Computed values

* a-Al$_{2}$O$_{3}$/a-SiO$_{2}$ interface with a nearby oxygen vacancy, z = 3.0 Å into a-SiO$_{2}$ (z = 0 at interface 2), bonding neighbors: 2 Si: r2SCAN (remark: one site in one model; shallow levels aren't counted) lowest-formation-energy charge state with the Fermi level at the valence band edge of amorphous Al$_{2}$O$_{3}$ 2 e, stable charge state with the Fermi level at the conduction band minimum of a-Al$_{2}$O$_{3}$ 0.00 e